Task: estimate the r2SCAN with HSE06 band edges result for the Mg vacancy in Mg$_{2}$AsN$_{3}$ (space group Cmc2$_{1}$) (remark: further charges may be stable).
Answer: zero phonon line (electron capture at charge -1) 2.24 eV, relaxation energy (electron capture at charge -1) 0.84 eV, mean phonon energy (electron capture at charge -1) 67 meV, lower bound on the Huang Rhys factor (electron capture at charge -1) 12.6, classical barrier to nonradiative capture (electron capture at charge -1) 0.59 eV and emission peak if radiative (electron capture at charge -1) 1.40 eV